Li₂NbO₆Ta (C2, monoclinic) by SevenNet-0 (machine-learned potential) (remark: doubtful: the cell and its end members may not have kept one structure) => energy relative to the composition-weighted average of LiNbO₃ and LiTaO₃ in their C2/m forms 1.081 meV/atom